Computed values

BaSr3Si2O8 in No. 4 / r²SCAN / crystal density 4.82 g/cm^3 / E_hull (compound itself excluded from the hull) 6 meV/atom / cohesive energy per atom 6.11 eV atom⁻¹
Cs7LiPb8 in No. 15 / r²SCAN+rVV10 / crystal density 5.97 g/cm^3 / E_hull (compound itself excluded from the hull) 39 meV/atom / cohesive energy per atom 2.36 eV atom⁻¹
Zr2Nb4Pb in No. 139 / r²SCAN / crystal density 8.96 g/cm^3 / E_hull (compound itself excluded from the hull) 94 meV/atom / cohesive energy per atom 5.73 eV atom⁻¹ / Fermi-level density of states 0.95 per eV per atom
BeCo2O4 in P63mc / r²SCAN+U+rVV10 / crystal density 5.63 g/cm^3 / E_hull (compound itself excluded from the hull) 8 meV/atom